{"compound": "monoclinic NaCaMn2(HPO4)2(PO4)", "space_group": "C2/c, no. 15", "system": "(110) slab, terminated by O over O and MnH2O", "method": "r2SCAN+U", "sphere-integrated magnetic moment of the topmost manganese atoms [μ_B]": 4.12}
{"compound": "ZrOS", "space_group": "P213", "system": "Zr vacancy", "method": "r2SCAN with HSE06 band edges", "number of unpaired electrons per defect of charge +2": 0.00, "number of unpaired electrons per defect of charge 0": 0.00, "number of unpaired electrons per defect of charge -3": 1, "number of unpaired electrons per defect of charge -4": 0.00}
{"compound": "antiperovskite Mn3CuN", "system": "titanium dissolved at low concentration", "method": "r²SCAN", "remark": "it replaces Mn", "ΔH_sol at saturation [eV]": 1.41, "relaxation volume ΔV_rel [Å³ per solute atom]": 1.4, "magnetic moment of the solute atom [μ_B]": -0.4}
{"compound": "monoclinic ordered Mg0.5Zn0.5Se", "space_group": "Cm, no. 8", "system": "(11-3) slab, terminated by MgZnSe2 over MgZnSe2, from the bulk band edges", "method": "r2SCAN+rVV10", "valence band maximum below the vacuum level [eV]": 6.25}